Crystal & Space group & Case & Theory & Ionization energy [eV] \\
\hline
orthorhombic GeMgN₂ & Pna2₁, No. 33 & (100) surface plane, slab thickness = 13.8 Å & HSE03 & 5.49 \\
GeSi₅ & I4̄m2, No. 119 & (100) surface plane, 3.9 Å thick hydrogen-passivated film & WC & 5.04 \\